Simulation summary

crystal & case & functional & remark & result \\
\hline
the aqueous cleavage of the Si-N bond of Si(OPO(OH)2)(OH)2-NHSiH3 (a cluster model of nitride in phosphoric acid) by HF with HCl & 3 further explicit waters, etchant at 1 mol/L, its parts already together, associative path & ωB97M-V/C-PCM//B3LYP-D4 & this method missed its lab check; ωB97M-V's Si-N barriers are far below those from measured etch rates & Gibbs energy barrier at 25 °C (largest rise from the reactants or any minimum reached first) 19.8 kJ/mol; log10 of the Eyring rate per bond in s⁻¹ (25 °C, 1 mol/L of preassociated etchant) 9.3 \\
H$_{3}$PO$_{4}$-induced Ge–N bond rupture in the oxidized germanium nitride surface model GeF$_{3}$-NH$_{2}$ under aqueous conditions & 3 additional explicit H₂O, etchant at 1 mol L⁻¹, alternative pathway (associative) rather than the lowest found & ωB97M-V/SMD//B3LYP-D4 & this method missed its lab check; rough, as a constrained structure stands in for a saddle & Gibbs energy barrier at 25 °C (largest rise from the reactants or any minimum reached first) 90.8 kJ/mol \\